Crystal; Case; Theory; Remark; Result
(101)-oriented alpha-cristobalite SiO2 with a silanol number of 4.9 OH/nm2 (all single silanols); "reaction O-Ta(NMe2)4* + H2O2 → O-Ta(NMe2)3(OOH)* + HNMe2 (co-reactant's ligand exchange; following O-H* + Ta(NMe2)5 → O-Ta(NMe2)4* + HNMe2; the grafted Ta is bonded to one O of the surface), lateral cell size 1.63 nm²"; r²SCAN+rVV10; "this method missed its lab check on barriers; a lower path may exist"; "activation energy from the adsorbed state 0.30 eV; ΔE‡ relative to separated reactants -0.50 eV; E(TS) − E(adsorbed products) 1.32 eV; overall barrier height including desorption, max(E_j − E_i) over all states i and later states j 1.29 eV"
bare (0001) surface of α-Al2O3; "reaction AlMe2* → AlMe* + Me* (further dissociation; following AlMe3 → AlMe2* + Me*; the grafted Al is bonded to three O of the surface), lateral cell area of 1.37 nm²"; RPBE//r²SCAN+rVV10; not checked against measurements; "activation energy E_a -0.05 eV; maximum uphill energy along the reaction pathway, from any state to any later one 0.00 eV"
β-Si3N4(0001) with 6.0 NH2 and 6.0 NH per nm²; reaction N-H* + Ge(NMe2)4 → N-Ge(NMe2)3* + HNMe2 (first ligand exchange), 1.50 nm² cell; RPBE//r²SCAN+rVV10; r2SCAN+rVV10 missed its lab check on barriers; "activation energy from the adsorbed state 2.91 eV; ΔE‡ relative to separated reactants 3.32 eV; E(TS) − E(adsorbed products) 2.25 eV; overall barrier height including desorption, max(E_j − E_i) over all states i and later states j 3.32 eV"
clean Ge(001)-(2×1) surface; reaction GeH3C4H9(g) → GeH2C4H9* + H* (dissociative adsorption) at neighbouring atoms of two dimers in one row (bare Ge and bare Ge), lateral cell area of 2.56 nm²; HSE06-D3(BJ)//r²SCAN+rVV10; "r2SCAN+rVV10 missed its lab check on barriers; a state with two lone dangling bonds may have a lower, spin-polarized form"; "activation energy from the adsorbed state 0.66 eV; apparent activation energy (TS relative to the separated reactants) -0.21 eV; reverse barrier 1.65 eV; maximum uphill energy along the reaction pathway, from any state to any later one 0.66 eV"